{"formula": "La2O6SrZr", "sg": "R3, no. 146", "xc": "PBEsol", "hole effective mass (harmonic mean over directions) [m_0]": 2.086, "G_Hill [GPa]": 47.33, "Young's modulus E in the Hill approximation [GPa]": 124.2, "stiffness matrix element C11 [GPa]": 222.8, "stiffness matrix element C12 [GPa]": 121.0}
{"formula": "AlNaSe2", "sg": "R-3m, no. 166", "xc": "r²SCAN", "calculated direct gap Eg,dir [eV]": 2.655}
{"formula": "TlIrTe2", "sg": "P-3m1", "case": "on the lattice of KIrTe2", "xc": "r²SCAN", "avg. NN distance rNN [Å]": 2.900, "average Tl-site bond length (14 nearest neighbors) [Å]": 3.812}
{"formula": "HfTiNbGa", "sg": "P4mm", "xc": "HSE06", "K0 [GPa]": 125}